First-principles data

r²SCAN gives double perovskite Sr₂InReO₆ a magnetic moment of 0.2 μB per atom.

r2SCANh gives ordered Ba₀.₅Sr₀.₅TiO₃ in P4/mmm, No. 123 a magnetic moment of 0.0 μB per atom.

r2SCAN+rVV10 gives Sr₂Cu₂ZrSe₅ in C2/m, No. 12 a magnetic moment of 0.0 μB per atom.

r2SCAN+rVV10 predicts that PbPtBr₆ in C2/c, No. 15 has a magnetic moment of 0.0 μB per atom.